First-principles data

r²SCAN predicts that Al_In (site 2 of 5) in monoclinic In5GaP3As3 (space group Pm) (1 out of 10) has a ΔE_sub of -0.63 eV.